DFT results

According to PBEsol + a Boltzmann size-effect model, HfNi2Si2 in I4/mmm, #139 (monocrystalline, zero surface specularity, mean over crystallographic orientations) (remark: not checked against measurements; its bulk resistivity comes from a calculation that missed its lab check) has a resistivity of a 5 nm wide square wire at 295 K of 33.1 μΩ cm, a resistivity of a 10 nm wide square wire at 295 K of 22.8 μΩ cm, a resistivity of a 20 nm wide square wire at 295 K of 17.6 μΩ cm and a resistivity of a 50 nm wide square wire at 295 K of 14.6 μΩ cm. According to HSE06 (relaxed in HSE06), V_O containing one H in amorphous In_5Ga_1Zn_3O_x (remark: a learned potential made the glass; not checked against measurements; leaves out levels buried in the valence band; some of its traps are shallow in r2SCAN, and may ionise in a larger cell) has a σ_sites of the occupied KS defect level, charge -1 of 0.22 eV. At the PBEsol ΔSCF on r2SCAN geometries level, Zn on Ga's site next to a vacancy of O in InGaZnO4 in P2/m (Ga and Zn ordered in rows, charge -1, on the O site with 2 Ga at 1.88 to 2.15 Å and 2 Zn at 1.97 Å, atom: Ga with 5 O at 1.86 to 2.20 Å, 3.3 Å from the defect) (remark: such values missed their lab check, which had only other elements) shows a ΔE_B(Ga 2p) relative to the perfect crystal of -0.46 eV. According to B2GP-PLYP-D3(BJ)//ωB97X-D3(BJ), the gas-phase dissociation Mo(CO)(CNMe) → Mo(CNMe) + CO (CNMe: methyl isocyanide) (remark: not checked against measurements; a ground state's spin is unsure; spin-contaminated) has a 0 K bond dissociation energy of 1.93 eV.